{"formula": "cubic AlCo2Ta", "sg": "#225", "case": "substitutional palladium on the tantalum site, 1 in 8", "xc": "PBEsol", "substitutional energy [eV]": 0.89}
{"formula": "monoclinic RhS3Sb", "sg": "#11", "case": "sheet, 3 layers", "xc": "PET-MAD-S 1.6+D3(BJ) (machine-learned potential)", "cleavage energy Ecl [J/m^2]": 0.40}
{"formula": "trigonal Al2HfO9Sr3", "sg": "#164", "case": "neutral strontium vacancy (site 2 of 2), 45-atom cell, from the pure elements", "xc": "WC", "remark": "doubtful: it includes the strain energy of another functional's geometry", "E_form [eV]": 9.63}
{"formula": "tetragonal Au7Ge2In", "sg": "#139", "case": "(100) surface plane, 6.5 Å film", "xc": "PBEsol", "remark": "doubtful: the cell's symmetry or starting geometry may have kept it from a lower structure", "vacuum work function [eV]": 4.77}
{"formula": "c-Zr3N4", "sg": "I-43d", "case": "Y substituting for Zr, 1 in 12", "xc": "r2SCAN", "substitutional energy [eV]": 1.52}
{"formula": "rhombohedral BeS3Te2Zn4", "sg": "#160", "case": "(11-20) surface plane, 3.9 Å film", "xc": "PET-OMat-S (machine-learned potential)", "surface energy per unit area [J/m^2]": 0.09}
{"formula": "monoclinic CaGePt", "sg": "#14", "case": "(001) surface plane, 13.9 Å film", "xc": "r2SCAN+SOC", "vacuum work function [eV]": 3.82}
{"formula": "Nb3Mo2Ru", "case": "(010) film, about 14 Å thick ({110} on the underlying cubic axes), with Co for the outermost Ru", "xc": "HSE06", "DOS within ~0.2 eV of EF [states/eV per atom]": 0.508, "spin polarisation in the vicinity of the Fermi level [%]": -5.48}
{"formula": "Cd4ZnS5", "sg": "I-4", "xc": "r2SCAN", "unit-cell parameter a [Å]": 9.130, "lattice constant c [Å]": 5.791}
{"formula": "tetragonal AgBaNaSe4Sn", "sg": "#82", "case": "(100) surface plane, 11.1 Å film", "xc": "HSE06", "surface energy per unit area [J/m^2]": 0.22}
{"formula": "tetragonal GaPdRhZn", "sg": "#99", "case": "(110) surface plane, 10.7 Å film", "xc": "PBEsol", "vacuum work function [eV]": 4.93}
{"formula": "orthorhombic Mg3S2Se", "sg": "#71", "case": "(010) surface plane, 13.2 Å film", "xc": "r2SCAN", "VBM depth below vacuum [eV]": 5.31}
{"formula": "rhombohedral Co3Ni2", "sg": "#166", "case": "(11-20) surface plane, 3.7 Å film", "xc": "PBEsol+SOC", "surface energy per unit area [J/m^2]": 2.80}
{"formula": "monoclinic Ag5SeTe2", "sg": "#15", "xc": "r2SCAN+D3(BJ)-ATM", "volume per atom [Å3/atom]": 25.5}
{"formula": "monoclinic ordered LaTa0.5Nb0.5O4", "sg": "#5", "xc": "SevenNet-0 (machine-learned potential)", "formation energy per atom [eV atom⁻¹]": -3.22}
{"formula": "cubic CIn2OY6", "sg": "#225", "case": "neutral yttrium vacancy, 30-atom cell, from the pure elements", "xc": "PBEsol", "E_form [eV]": 2.53}
{"formula": "Sr6ZnIn", "sg": "C2/m", "case": "neutral Sr vacancy (12-fold site), 32-atom cell", "xc": "PBEsol", "remark": "doubtful: the average over energy may be far from the value at the Fermi level itself, and can even change the other way", "DOS within ~0.4 eV of EF [states/eV per atom]": 0.971}
{"formula": "trigonal CuRh3Ti2", "sg": "#164", "case": "neutral copper vacancy, 36-atom cell, from the pure elements", "xc": "HSE06", "remark": "doubtful: it includes the strain energy of another functional's geometry", "E_form [eV]": 1.39}
{"formula": "orthorhombic BeCsF3", "sg": "#19", "xc": "HSE06", "calculated lowest direct bandgap [eV]": 9.005}
{"formula": "orthorhombic PdPt4Zr", "sg": "#63", "case": "(010) surface plane, 17.8 Å film", "xc": "PBEsol", "surface energy per unit area [J/m^2]": 2.48}
{"formula": "hexagonal BiC2GaSc4", "sg": "#187", "xc": "HISS", "DOS within ~0.2 eV of EF [states/eV per atom]": 0.169}
{"formula": "tetragonal K2NaNbSe4", "sg": "#121", "xc": "MS2", "remark": "doubtful: it includes the strain energy of another functional's geometry", "formation energy per atom [eV atom⁻¹]": -1.08}
{"formula": "trigonal Hf4PtSe6Te4", "sg": "#156", "case": "neutral selenium vacancy (site 2 of 6), 45-atom cell, from the pure elements", "xc": "MS-B86bl", "remark": "doubtful: it includes the strain energy of another functional's geometry", "E_form [eV]": 3.18}
{"formula": "TaNbPt4Al10", "sg": "Cmmm", "xc": "r2SCAN", "remark": "doubtful: the cells may differ in a second way, such as a distortion that only some of them made, so their differences needn't come from the stated change", "alloy formation enthalpy from the I4/mmm parent compounds NbPt2Al5 and TaPt2Al5 [meV per atom]": 6.153}